DFT results

Crystal	Space group	Case	Functional	Remark	Result
H-passivated Si(001)-(2×1)	-	reaction SiH2(g) + H* → SiH3* (insertion in a surface bond) at a surface Si atom, surface cell area 2.36 nm²	r²SCAN+rVV10	not checked against measurements; a structure isn't fully relaxed	reaction energy (from the separated reactants to the product) -2.98 eV
gas-phase dissociative electron attachment e⁻ + SiF(OMe) → SiF⁻ + OCH3	-	-	r²SCAN-D4//ωB97X-D3(BJ)	not checked against measurements	thermochemical threshold energy at 0 K 3.71 eV
substitutional B on the Si site at the CoSi₂(111)/3C-SiC(111) coincidence interface (both sides Si-terminated)	-	solute on an Si site 0.9 Å from the interface, one per 1.10 nm², 9:13 cell match, 13.9° rotation, SiC strain 1.5% and 1.5%	r²SCAN	not checked against measurements; an idealized interface, with no sites tried inside the SiC; the solute relaxes over 1 Å off that site	segregation energy from a substitutional site in bulk CoSi2 (negative if bound) -1.02 eV
(101) face of alpha-cristobalite SiO₂ carrying 4.9 hydroxyls per square nanometre as single silanols	-	Cl atom (in Cl3MoO; bonded to Mo; one of 3 alike) of the adsorbed product of the step O-H* + MoOCl4 → O-MoOCl3* + HCl, coverage 0.61 × 10¹⁴ cm⁻²	HSE06 ΔSCF on r²SCAN+rVV10 geometries	not checked against measurements; the product may have lower forms; less sure, as electrons probably drifted into a level that the hole pulls down	core-level Cl 2p3/2 binding-energy shift (relative to Cl bonded to Mo in gaseous MoOCl4) -0.48 eV
B + In system (two neutral atoms in free space)	-	in the lowest electronic state located	scalar-relativistic r²SCAN	-	energy of the next electron configuration found above the lowest (0.2 Å apart) 0.10 eV; energy of the next electron configuration found above the lowest (0.25 Å apart) 0.46 eV; energy of the next electron configuration found above the lowest (0.3 Å apart) 0.79 eV; energy of the next electron configuration found above the lowest (0.35 Å apart) 0.16 eV; energy of the next electron configuration found above the lowest (0.4 Å apart) 0.09 eV; energy of the next electron configuration found above the lowest (0.45 Å apart) 0.62 eV
Hf₀.₅Zr₀.₅O₂ in space group Pca2₁ (No. 29)	-	(101) film, in-plane biaxial strain -2%, a single quasi-random Hf₁₆Zr₁₆O₆₄ configuration	HSE06 on r²SCAN+rVV10 geometries	not checked against measurements	computed band gap 5.8 eV
unsupported (101) nanosheet comprising 8 cationic layers of orthorhombic Pca21-ZrO₂	-	biaxially strained by +1.5%, bare surfaces, polar axis [001]	r²SCAN+rVV10	not checked against measurements; it may have no barrier to the lower form; only metastable; the k-mesh can miss a band edge	electron affinity (from the bulk band edge, polarization's positive face) 1.54 eV; electron affinity (from the bulk band edge, polarization's negative face) 2.80 eV
pristine Ru(0001)	-	reaction Ru(EtCp)(dmpd) → C14H19Ru* + H* (by C-H scission; Ru(EtCp)(dmpd) = (2,4-dimethylpentadienyl)(ethylcyclopentadienyl)ruthenium), 1.01 nm² surface unit cell	r²SCAN+rVV10	-	Bader charge of the reacting Ru atom at the transition state 0.05 e; Bader charge of the reacting C atom at the transition state -0.11 e; Bader charge of the reacting H atom at the transition state -0.01 e
gas-phase dissociative ionization e⁻ + SeCl(NHMe) → Se(NHMe)⁺ + Cl + 2 e⁻	-	-	CCSD(T)//ωB97X-D3(BJ)	not checked against measurements	thermochemical threshold energy at 0 K 10.51 eV
MoP	#187	freestanding 1.75 nm thick membrane with (0001) surface orientation, made, atomic layers: 11, termination: P on both faces	r²SCAN	-	density of states at the Fermi level 0.474 states/(eV atom)
substitutional hydrogen on an oxygen site, H_O, in amorphous indium gallium zinc oxide (In:Ga:Zn = 3:2:1)	-	Fermi level at the conduction-band minimum, relative to ½O₂ and ½H₂	DD-PBE0	a learned potential made the glass; not checked against measurements; some of its traps are shallow in r2SCAN, and may ionise in a larger cell	standard deviation over sites of the formation energy (charge -1) 0.44 eV
W(110) with 3.5 F/nm² on the terrace	-	etch step *WF + *F → WF2(g) (the W is an adatom, and takes F from the terrace), surface unit cell of 1.13 nm²	rev-vdW-DF2//r²SCAN+rVV10	not checked against measurements	reaction energy (to the adsorbed products, before desorption) -0.21 eV; reaction energy (to the adsorbed product in its lowest form found) -0.32 eV
w-Al₀.₇₅Sc₀.₂₅N:Ga with Ga at 16.7% of cation sites	-	(0001) film, +3% biaxial strain, Al₂₈Sc₁₂Ga₈N₄₈ SQS cell, homogeneous polarization switching via the h-BN-like structure	r²SCAN+rVV10	-	volume per cation site (at the transition state) 21.12 Å³; c/a ratio (at the transition state) 1.327; computed band gap (at the transition state) 2.2 eV
the reaction CCC* → C2* + C* on Al/Sc-terminated Al3Sc(111)	-	-	harmonic transition-state theory on r²SCAN+rVV10//rev-vdW-DF2	the same calculation in rev-vdW-DF2 missed its lab check on barriers	log10 of the forward rate constant in s⁻¹ (200 °C) 3.5; log10 of the forward rate constant in s⁻¹ (300 °C) 5.2; log10 of the forward rate constant in s⁻¹ (400 °C) 6.4
tetragonal rutile SnO₂	-	substitutional In on the Sn site (In_{Sn}), charge state -1, free-carrier scattering neglected, defect concentration 1 × 10²⁰ cm⁻³, directionally averaged	PBEsol (partly with r²SCAN force constants) + T-matrix and Boltzmann transport	the same calculation in r2SCAN missed its lab check on dopants that give free carriers; the defect's scattering is probably a little low	lattice thermal conductivity at 300 K (free paths limited by boundaries to 20 nm) 10.4 W/(m K); lattice thermal conductivity at 300 K (free paths limited by boundaries to 100 nm) 19.3 W/(m K); lattice thermal conductivity at 300 K (free paths limited by boundaries to 1000 nm) 29.6 W/(m K)
breakup of a free Ti(SH) molecule into atomic titanium and SH⁻ on electron capture	-	-	CCSD(T)//ωB97X-D3(BJ)	not checked against measurements; a ground state's spin is unsure	thermochemical threshold energy at 0 K 0.75 eV